CoSc(BO3)2 (R-3), temperature: 300, mass of: Co, mass: 27.0 by Boltzmann equation in the hybrid HSE06, with Co's mass set to 27 => orientationally averaged κ_ph at T = 300 K from the BTE with HSE06 force constants and an artificial mass for one element 27.21 W/(m K), largest principal value of the HSE06 BTE lattice thermal conductivity tensor at 300 K after mass substitution on one element 29.54 W/(m K), smallest principal value of the HSE06 BTE lattice thermal conductivity tensor at 300 K with the mass of one element artificially altered 22.56 W/(m K), lattice thermal conductivity anisotropy ratio κ_max/κ_min at 300 K (BTE, HSE06, one element's mass changed) 1.31, HSE06-BTE mean phonon thermal conductivity κ_ph at 300 K with no isotope disorder and the mass of one element substituted 27.40 W/(m K), phonon ⟨Γ/ω⟩ at 300 K (HSE06, BTE, modified mass for one element) 0.70 %
YNiAs (P63/mmc), (0001) surface, no spin by DFT-PBEsol => surface formation energy 1.77 J/m^2